DFT results

Compound  Symmetry  Method  Correction by diffusion Monte Carlo to the cohesive energy [eV per atom]
anti-CdCl2-type Cs2O  R-3m  diffusion Monte Carlo on cohesion (with LDA's fixed nodes, against r2SCAN)  0.00